Computed values

1. BaPaO3 (Pm-3m): r²SCAN formation energy -3.45 eV/atom
2. Sr3Mn2Re2O12 (P2_1, monoclinic): r²SCAN+U volume 13.3 Å³/atom
3. L10 CoNi (P4/mmm): PBE formation energy 0.00 eV/atom
4. RbMnN2 (Fd-3m, cubic): r²SCAN magnetic moment 0.00 μB/atom
5. MgTiN2 (R-3m, rhombohedral): HSE06 computed least direct gap 2.59 eV, density 4.30 g/cm³
6. RbReF6 (R-3m): r²SCAN volume 16.6 Å³/atom
7. Cs13Fe2O5 (P321): PBEsol formation energy -0.76 eV/atom
8. Ti3Pb (P6_3/mmc, hexagonal): r²SCAN density 7.66 g/cm³, cohesive energy 4.36 eV/atom, states at Fermi level 0.74 per eV per atom
9. Li6Zn5O8 (P1, triclinic): r²SCAN formation energy -1.77 eV/atom
10. Na2Cd2O3 (I4_1md, tetragonal): r²SCAN+U formation energy -1.39 eV/atom
11. Cu2MgZrSe4 (I-42m, tetragonal): PBE magnetic moment 0.00 μB/atom
12. SiH3F (Cmc21): HSE06 computed band gap 7.15 eV